At the MACE-MPA-0 (machine-learned potential) level, AuIn2Sb2 in No. 41 shows a lowest optical phonon frequency at Γ (imaginary shown as negative) of 26.11 cm-1.